rMS-RPBEl gives FeGaMn₂N [P4/mmm, no. 123] a net magnetic moment of 1.6 μB/atom.
PBEsol predicts that BaO₆OsPt [P-31c, no. 163] has a net magnetic moment of 0.2 μB/atom.
r2SCAN predicts that Co₃Ni₃Ru [R3m, no. 160] (+2.25% biaxial strain in (0001), no Poisson relaxation) has a net magnetic moment of 1.3 μB/atom.
HSE06 predicts that CaO₆Ru₂Sr [P4/mmm, no. 123] has a net magnetic moment of 0.4 μB/atom.